* adsorbate-free α-Al2O3(0001), ordered monolayer of the phosphonic acid C12H27O3P (R-PO(OH)2 → RPO3H* + H*, R = dodecyl, H* on a surface anion), 5.11 molecules/nm², 1 per cell: optB88-vdW on rev-vdW-DF2 geometries (remark: not checked against measurements; protons moved, so the layer isn't quite the equation's product; includes a rearrangement of the surface) reaction energy per molecule relative to the uncoated surface and gas-phase molecules (negative = favorable) -4.87 eV